Calculated properties

Crystal  Symmetry  Case  Theory  Result
In2GeSe  I-42d  start: HSE06, carriers: electrons  G₀W₀@HSE06  G0W0 electron effective mass along the lightest direction 0.04 mₑ; largest principal electron effective mass (G₀W₀) 0.04 mₑ; assured G0W0 electron DOS effective mass 0.04 mₑ; N$_v$*K* (electrons, G_0W_0) 0.9; assured electron complexity factor (G0W0) 0.9
tetragonal AgCd$_2$InSe$_4$  I$\bar{4}$2m  start: r²SCAN, carriers: both  G₀W₀@r2SCAN  G0W0 electron effective mass along the lightest direction 0.10 mₑ; largest principal electron effective mass (G₀W₀) 0.11 mₑ; assured G0W0 electron DOS effective mass 0.10 mₑ; N$_v$*K* (electrons, G_0W_0) 0.9; assured electron complexity factor (G0W0) 0.9; G₀W₀ quasiparticle hole mass in the direction of smallest mass 0.56 mₑ
orthorhombic BaZnS$_2$  Pnma  start: r²SCAN, carriers: electrons  G₀W₀@r2SCAN  G0W0 electron effective mass along the lightest direction 0.32 mₑ; largest principal electron effective mass (G₀W₀) 1.06 mₑ; m*$_{DOS}$ (electrons, G0W0) 0.54 mₑ; assured G0W0 electron DOS effective mass 0.54 mₑ; N$_v$*K* (electrons, G_0W_0) 1.1; assured electron complexity factor (G0W0) 1.1
ilmenite-type MgGeO$_3$  -  start: r²SCAN, carriers: electrons  G₀W₀@r2SCAN  G0W0 electron effective mass along the lightest direction 0.34 mₑ; largest principal electron effective mass (G₀W₀) 0.39 mₑ; m*$_{DOS}$ (electrons, G0W0) 0.35 mₑ; assured G0W0 electron DOS effective mass 0.35 mₑ; N$_v$*K* (electrons, G_0W_0) 1; assured electron complexity factor (G0W0) 1
Zn4CsP3  P4/mmm  start: r²SCAN, carriers: electrons  G₀W₀@r2SCAN  G0W0 electron effective mass along the lightest direction 0.17 mₑ; largest principal electron effective mass (G₀W₀) 33.81 mₑ; assured G0W0 electron DOS effective mass 0.63 mₑ; N$_v$*K* (electrons, G_0W_0) 3.8; assured electron complexity factor (G0W0) 3.8